DFT results

With an optimally tuned hybrid (PBE-based), we obtain for K$_3$P in P6$_3$/mmc, #194 a theoretical energy difference ΔE$_g$ between the smallest direct and fundamental band gaps using the optimally tuned (OT) hybrid of 0.07 eV, an optimally tuned short-range exact-exchange fraction of 25.3 % and a spatial spread of the Wannier orbital on which the hybrid functional is tuned of 3.62 Å². With r2SCAN, we obtain for YPdSb in P6$_3$mc, #186 an incompressibility of 93 GPa. Calculations on KTlAu2I4 in I422 with r²SCAN+rVV10 yield a density ρ of 6.44 g/cm³, a formation energy ΔE$_{cp}$ relative to the most competing phases of 52 meV/atom and a cohesion energy of 2.67 eV/atom. Calculations on CsCaZrF7 in Cmcm with HSE06 yield a theoretical band gap of 8.4 eV.